Relaxed structures from a DFT study of the reaction Cl* → Cl(g) (desorption of a radical) at a surface Ga atom on otherwise clean GaAs(110)

They can include metastable forms and reference structures, such as a clean host or a free molecule. Learned potentials proposed many of the starting structures, and made any amorphous part.

A slab (As30ClGa30H12, net moment 1 μB), relaxed in r2SCAN+rVV10 with the first 24 atoms held:
73
Lattice="11.9806 0 0 0 11.2954 0 0 0 25" pbc="T T F"
H 0 0.529 6.033
H 3.994 0.529 6.033
H 7.987 0.529 6.033
H 1.997 3.73 6
H 5.99 3.73 6
H 9.984 3.73 6
H 0 6.176 6.033
H 3.994 6.176 6.033
H 7.987 6.176 6.033
H 1.997 9.378 6
H 5.99 9.378 6
H 9.984 9.378 6
As 0 1.412 7.282
As 3.994 1.412 7.282
As 7.987 1.412 7.282
Ga 1.997 2.824 7.282
Ga 5.99 2.824 7.282
Ga 9.984 2.824 7.282
As 0 7.06 7.282
As 3.994 7.06 7.282
As 7.987 7.06 7.282
Ga 1.997 8.472 7.282
Ga 5.99 8.472 7.282
Ga 9.984 8.472 7.282
Ga 0 5.578 9.245
Ga 3.998 5.579 9.249
Ga 7.983 5.579 9.25
Ga 0 11.228 9.25
Ga 3.994 11.229 9.248
Ga 7.988 11.228 9.247
As 1.998 4.166 9.29
As 5.99 4.16 9.291
As 9.982 4.166 9.29
As 1.998 9.809 9.289
As 5.99 9.81 9.291
As 9.983 9.809 9.289
As 0.001 1.335 11.262
As 3.996 1.33 11.258
As 7.985 1.331 11.255
Ga 2.003 2.757 11.273
Ga 5.99 2.756 11.281
Ga 9.98 2.757 11.272
As 0 6.968 11.264
As 3.998 6.965 11.273
As 7.984 6.965 11.274
Ga 1.998 8.395 11.266
Ga 5.991 8.4 11.274
Ga 9.983 8.395 11.266
As 5.99 9.848 13.25
As 2.006 9.852 13.231
As 9.975 9.852 13.232
As 5.991 4.136 13.267
As 2.005 4.187 13.266
As 9.978 4.189 13.263
Ga 0.003 5.605 13.341
Ga 0.001 11.262 13.329
Ga 7.979 11.291 13.348
Ga 4.023 5.594 13.358
Ga 7.958 5.593 13.36
Ga 4.002 11.293 13.352
Ga 2.006 2.346 14.845
Ga 9.983 2.348 14.842
Ga 1.998 8.022 14.797
Ga 5.992 8.013 14.824
Ga 9.982 8.022 14.797
Ga 5.973 2.644 15.241
As 7.972 1.211 15.445
As 0.002 1.163 15.48
As 4.002 1.189 15.465
As 0 6.842 15.471
As 3.987 6.838 15.485
As 7.995 6.837 15.488
Cl 5.98 4.027 16.949
